DFT results

We ran r2SCAN on Sc₅Al₂Sb (space group I4/mcm) and found that its CIELAB lightness L* is 74, its a* value is 3, its yellowness (b*) is 7 and its chroma in the CIE L*a*b* colour space is 7.
We ran r2SCAN on HfZrV₂As₂ (space group I4mm) and found that its CIELAB lightness L* is 79, its a* value is -2, its yellowness (b*) is 1 and its chroma in the CIE L*a*b* colour space is 2.
When CaSn₄ (space group Imma) is calculated with r2SCAN, the CIELAB lightness L* is 90, the a* value is 0.00, the yellowness (b*) is 1 and the chroma in the CIE L*a*b* colour space is 1.
When La₂Os₂Ge₂C (space group C2/m) is calculated with r2SCAN, the CIELAB lightness L* is 72, the a* value is 0.00, the yellowness (b*) is 1 and the chroma in the CIE L*a*b* colour space is 1.
We ran r²SCAN+rVV10 on ScZr₂Te₄ (space group C2/m) and found that its CIELAB lightness L* is 64, its a* value is -1, its yellowness (b*) is 0.00 and its chroma in the CIE L*a*b* colour space is 1.
We ran r2SCAN on Ni₂GeSi (space group Pmn2₁) and found that its CIELAB lightness L* is 78, its a* value is -2, its yellowness (b*) is 5 and its chroma in the CIE L*a*b* colour space is 5.
When IrPd3Pt4 (space group I4/mmm) is calculated with r2SCAN, the CIELAB lightness L* is 90, the a* value is 0.00, the yellowness (b*) is 3 and the chroma in the CIE L*a*b* colour space is 3.
We ran r²SCAN+rVV10 on ScGeTe₃ (space group P2₁/m) and found that its CIELAB lightness L* is 67, its a* value is 2, its yellowness (b*) is -1 and its chroma in the CIE L*a*b* colour space is 3.
When Sr2LaZn9 (space group R-3m) is calculated with r2SCAN, the CIELAB lightness L* is 86, the a* value is 1, the yellowness (b*) is 8 and the chroma in the CIE L*a*b* colour space is 8.
When TiMnRuIr (space group F-43m) is calculated with r2SCAN, the CIELAB lightness L* is 81, the a* value is -2, the yellowness (b*) is 0.00 and the chroma in the CIE L*a*b* colour space is 2.
We ran r2SCAN on MgCu2-type BaRh₂ and found that its CIELAB lightness L* is 80, its a* value is -2, its yellowness (b*) is 14 and its chroma in the CIE L*a*b* colour space is 15.
When CaIn (space group I4/mmm) is calculated with r2SCAN, the CIELAB lightness L* is 81, the a* value is 2, the yellowness (b*) is 2 and the chroma in the CIE L*a*b* colour space is 2.
We ran r2SCAN on Nb3Ru4Ga (space group R-3m) and found that its CIELAB lightness L* is 81, its a* value is 0.00, its yellowness (b*) is 0.00 and its chroma in the CIE L*a*b* colour space is 0.00.
We ran r2SCAN on BaGaSn (space group P6̄m2) and found that its CIELAB lightness L* is 73, its a* value is -1, its yellowness (b*) is 8 and its chroma in the CIE L*a*b* colour space is 8.
When Au₂SnTe₃ (space group P3̄m1) is calculated with r²SCAN+rVV10, the CIELAB lightness L* is 88, the a* value is 2, the yellowness (b*) is 2 and the chroma in the CIE L*a*b* colour space is 3.
We ran r2SCAN on Ti₂Te (space group Cmcm) and found that its CIELAB lightness L* is 78, its a* value is 0.00, its yellowness (b*) is 1 and its chroma in the CIE L*a*b* colour space is 1.
We ran r2SCAN on Ba2PtAgZn (space group P21/m) and found that its CIELAB lightness L* is 73, its a* value is 1, its yellowness (b*) is 2 and its chroma in the CIE L*a*b* colour space is 3.
When YNi₃Zn₂ (space group Cmmm) is calculated with r2SCAN, the CIELAB lightness L* is 82, the a* value is -2, the yellowness (b*) is 5 and the chroma in the CIE L*a*b* colour space is 5.
When 1T-silicon ditelluride is calculated with r²SCAN+rVV10, the CIELAB lightness L* is 66, the a* value is 8, the yellowness (b*) is -1 and the chroma in the CIE L*a*b* colour space is 8.
We ran r2SCAN on TaPd3Au2 (space group Cmmm) and found that its CIELAB lightness L* is 79, its a* value is 4, its yellowness (b*) is -4 and its chroma in the CIE L*a*b* colour space is 5.
We ran r2SCAN on Ti9C2N4 (space group P-3c1) and found that its CIELAB lightness L* is 75, its a* value is 2, its yellowness (b*) is 5 and its chroma in the CIE L*a*b* colour space is 5.
When PdZr₂Se₆ (space group C2/m) is calculated with r²SCAN+rVV10, the CIELAB lightness L* is 66, the a* value is -3, the yellowness (b*) is 5 and the chroma in the CIE L*a*b* colour space is 5.
We ran r2SCAN on SrIrAl2 (space group Cmcm) and found that its CIELAB lightness L* is 75, its a* value is 5, its yellowness (b*) is 8 and its chroma in the CIE L*a*b* colour space is 9.
When CaSc3Ni8 (space group R3m) is calculated with r2SCAN, the CIELAB lightness L* is 83, the a* value is -1, the yellowness (b*) is 7 and the chroma in the CIE L*a*b* colour space is 7.
When ZrPd7Sb2 (space group I4/mmm) is calculated with r2SCAN, the CIELAB lightness L* is 82, the a* value is -3, the yellowness (b*) is 2 and the chroma in the CIE L*a*b* colour space is 4.
We ran r2SCAN on YAgZnAl (space group F-43m) and found that its CIELAB lightness L* is 83, its a* value is 3, its yellowness (b*) is 6 and its chroma in the CIE L*a*b* colour space is 7.
When HfTiMnFe (space group F-43m) is calculated with r2SCAN, the CIELAB lightness L* is 73, the a* value is -3, the yellowness (b*) is 3 and the chroma in the CIE L*a*b* colour space is 4.
When Au₆SiBi₂ (space group Fm3̄m) is calculated with r2SCAN, the CIELAB lightness L* is 86, the a* value is -2, the yellowness (b*) is 5 and the chroma in the CIE L*a*b* colour space is 5.
When CuAg4In (space group P4/mmm) is calculated with r2SCAN, the CIELAB lightness L* is 89, the a* value is -2, the yellowness (b*) is 2 and the chroma in the CIE L*a*b* colour space is 2.
We ran r²SCAN+rVV10 on CaSnSb2 (space group I4/mcm) and found that its CIELAB lightness L* is 78, its a* value is -1, its yellowness (b*) is 0.00 and its chroma in the CIE L*a*b* colour space is 1.
We ran r2SCAN on La₂Rh₄Ge₃Bi (space group P4̄m2) and found that its CIELAB lightness L* is 74, its a* value is 3, its yellowness (b*) is 3 and its chroma in the CIE L*a*b* colour space is 4.
When Ba₂NiRuGa₆ (space group R3̄m) is calculated with r2SCAN, the CIELAB lightness L* is 75, the a* value is 1, the yellowness (b*) is -6 and the chroma in the CIE L*a*b* colour space is 6.